Calculated properties

Crystal, Theory, log10 of the dark current density [A/cm²]
Te–Ge pair in 2 µm thick Si doped to 1.2 × 10¹⁵ cm⁻³, drift-diffusion with capture rates from HSE06-corrected PBE levels and PBE couplings, -19.0
tellurium–tin complex in a silicon layer of thickness 15 µm and dopant density 5×10¹⁴ cm⁻³, drift-diffusion with capture rates from HSE06-corrected PBE levels and PBE couplings, -19.1